Calculated properties

Within one-shot HSE06 on r2SCAN+rVV10 orbitals and geometries, a t-Hf<sub>0.5</sub>Zr<sub>0.5</sub>O<sub>2</sub> (101) slab in vacuum (P42/nmc, 6 cation layers) (indexed on a 3.6 × 3.6 × 5.2 Å cell, Hf and Zr in alternate planes, bare, doped with 1 Y for Hf and 1 interstitial H per 45 Å² cell, dopants in the outermost cation layer) (remark: the same calculation in r2SCAN+rVV10 missed its lab check; the doped film is only metastable with the dopants in the middle) is found to have an Y seg. energy vs. mid-slab position (favourable when negative) of -2.250 eV per Y. a free-standing (101) film of 6 cation layers cut from anatase (I41/amd) TiO2 (2×1 cell, bare, doped with 1 Y for Ti and 1 interstitial H per 39 Å² cell, dopants in the outermost cation layer) was studied in LDA on r2SCAN+rVV10 geometries (remark: the same calculation in r2SCAN+rVV10 missed its lab check), where its Y seg. energy vs. mid-slab position (favourable when negative) equals -0.708 eV per Y. a free-standing (-111) film of 6 cation layers cut from monoclinic (P21/c) ZrO2 (2×1 cell, bare, doped with 2 Y for Zr and 1 O vacancy per 89 Å² cell, dopants in the outermost cation layer) was studied in r2SCAN on r2SCAN+rVV10 geometries (remark: the same calculation in r2SCAN+rVV10 missed its lab check), where its Y seg. energy vs. mid-slab position (favourable when negative) equals -1.064 eV per Y. a free-standing HfO<sub>2</sub> slab (parent phase: antipolar orthorhombic Pbca, orientation: (001), cation layers: 6) (planes indexed in a 10.0 Å × 5.2 Å × 5.0 Å cell, no surface passivation, 2 substitutional Y (Hf site, 2nd cation layer) and 1 vacant O site per 52 Å² cell) was studied in one-shot HSE06 on r2SCAN+rVV10 orbitals and geometries (remark: the same calculation in r2SCAN+rVV10 missed its lab check; includes a lasting rearrangement of the host; includes a move of the O vacancy to the surface; includes a rearrangement of a face with the dopants in the middle), where its Y seg. energy vs. mid-slab position (favourable when negative) equals -0.380 eV per Y.